First-principles data

At the HSE06+SOC level, Si0.09375Ge0.90625/Si0.21875Ge0.78125 grown on Si0.5Ge0.5(001) shows a conduction band step from Si0.09375Ge0.90625 to Si0.21875Ge0.78125 of -0.0557 eV, a valence band step from Si0.21875Ge0.78125 to Si0.09375Ge0.90625 of 0.132 eV, a calculated band gap of Si0.09375Ge0.90625 of 0.756 eV and a calculated band gap of Si0.21875Ge0.78125 of 0.832 eV.
At the HSE06+SOC level, Si0.1875Ge0.8125/Si0.875Sn0.125 on Si0.875Sn0.125(001) shows a conduction band step from Si0.1875Ge0.8125 to Si0.875Sn0.125 of -0.406 eV, a valence band step from Si0.875Sn0.125 to Si0.1875Ge0.8125 of 0.361 eV, a calculated band gap of Si0.1875Ge0.8125 of 0.874 eV and a calculated band gap of Si0.875Sn0.125 of 0.829 eV.
At the HSE06+SOC level, In0.75Ga0.25As/Al0.9375Ga0.0625As0.3125Sb0.6875 on AlAs0.25Sb0.75(001) shows a conduction band step from In0.75Ga0.25As to Al0.9375Ga0.0625As0.3125Sb0.6875 of 1.22 eV, a valence band step from Al0.9375Ga0.0625As0.3125Sb0.6875 to In0.75Ga0.25As of -0.0873 eV, a calculated band gap of In0.75Ga0.25As of 0.319 eV and a calculated band gap of Al0.9375Ga0.0625As0.3125Sb0.6875 of 1.46 eV.
According to HSE06+SOC, GaAs0.5Sb0.5/In0.0625Al0.9375As grown on In0.045Ga0.955As(001) has a conduction band step from GaAs0.5Sb0.5 to In0.0625Al0.9375As of -0.0727 eV, a valence band step from In0.0625Al0.9375As to GaAs0.5Sb0.5 of 1.16 eV, a calculated band gap of GaAs0.5Sb0.5 of 0.863 eV and a calculated band gap of In0.0625Al0.9375As of 1.95 eV.
At the HSE06+SOC level, GaAs0.5Sb0.5/AlAs0.9375Sb0.0625 grown on InP(001) shows a conduction band step from GaAs0.5Sb0.5 to AlAs0.9375Sb0.0625 of 0.103 eV, a valence band step from AlAs0.9375Sb0.0625 to GaAs0.5Sb0.5 of 0.715 eV, a calculated band gap of GaAs0.5Sb0.5 of 0.741 eV and a calculated band gap of AlAs0.9375Sb0.0625 of 1.56 eV.
According to HSE06+SOC, GaAs0.5Sb0.5/AlAs0.5625Sb0.4375 grown on InP(001) has a conduction band step from GaAs0.5Sb0.5 to AlAs0.5625Sb0.4375 of 0.313 eV, a valence band step from AlAs0.5625Sb0.4375 to GaAs0.5Sb0.5 of 0.498 eV, a calculated band gap of GaAs0.5Sb0.5 of 0.741 eV and a calculated band gap of AlAs0.5625Sb0.4375 of 1.55 eV.
At the HSE06+SOC level, cadmium telluride/Cd0.6875Mg0.3125Te grown on Cd0.6875Mg0.3125Te(001) shows a conduction band step from CdTe to Cd0.6875Mg0.3125Te of 0.274 eV, a valence band step from Cd0.6875Mg0.3125Te to CdTe of 0.207 eV, a calculated band gap of CdTe of 1.26 eV and a calculated band gap of Cd0.6875Mg0.3125Te of 1.74 eV.
According to HSE06+SOC, In0.5625Ga0.4375As/In0.75Ga0.25As0.5P0.5 grown on InP(001) has a conduction band step from In0.5625Ga0.4375As to In0.75Ga0.25As0.5P0.5 of 0.149 eV, a valence band step from In0.75Ga0.25As0.5P0.5 to In0.5625Ga0.4375As of 0.211 eV, a calculated band gap of In0.5625Ga0.4375As of 0.601 eV and a calculated band gap of In0.75Ga0.25As0.5P0.5 of 0.960 eV.